Computed values

BN (F-43m), C on B's site next to a vacancy of B, charge 0, spin 1, about Cs symmetry, nucleus: B with 4 N at 1.51 to 1.60 Å, 4.01 Å from the atom with the most spin, mean of 2 alike by r2SCAN on HSE06 geometries (remark: in a test radical the isotropic part was over 25% off the all-electron value) -> isotropic ¹¹B hyperfine coupling constant -9.09 MHz, axial part b of the boron-11 hyperfine tensor (where A∥ = a + 2b) 1.38 MHz
4H-SiC (P6_3mc), B-Ge pair (B_Si–Ge_Si), 4H polytype, charge 0, spin 1/2, on the hexagonal site of Si and the hexagonal site of Si, about C1 symmetry, nucleus: B with 3 C at 1.64 to 1.67 Å, part of the defect, 2.42 Å from the atom with the most spin by DD-PBE0 on HSE06 geometries -> isotropic ¹¹B hyperfine coupling constant -0.63 MHz, axial part b of the boron-11 hyperfine tensor (where A∥ = a + 2b) 1.78 MHz, nuclear quadrupole coupling constant of ¹¹B 3.74 MHz, Voronoi spin population of the atom 0.023 electrons